tetragonal PbSrHfSnO6 (P4/mmm)
functional: HSE06@PBE
theoretical smallest direct gap: 4.140 eV